Calculated properties

[r2SCAN+rVV10] a-Si3N4 with 4.3 NH2/nm² and 4.3 NH/nm², etch step (*N)2Si(OH)2 + H2O(g) → (*N)Si(OH)3 + *NH (H2O breaking the Si-N back bond; once the site has reacted with 1 H2O), Si center, neighbors before reaction O (1.65 Å), O (1.66 Å), N (1.74 Å) and N (1.74 Å), scission of the 1.74 Å bond, 1.16 nm² cell (remark: one patch of a glass that a learned potential made; one site of one small amorphous model; the surface is metastable, as it has a lower form): E_HOMO (slab, before reaction, vs. vacuum) = -4.54 eV, pre-reaction lowest unoccupied energy level of the slab with respect to vacuum = -0.81 eV
[r2SCAN+rVV10] α-cristobalite SiO2(101) with a single-silanol density of 4.9 nm⁻², reaction O-H* + Ta(OEt)5 → O-Ta(OEt)4* + EtOH (first ligand exchange), periodic cell with a 1.63 nm² cross section: pre-reaction HOMO level of the slab relative to E_vac = -8.31 eV, lowest unoccupied energy level of the starting slab with respect to vacuum = -1.60 eV, outward dipole moment of the cell at the transition state relative to the unreacted surface = 0.61 e Å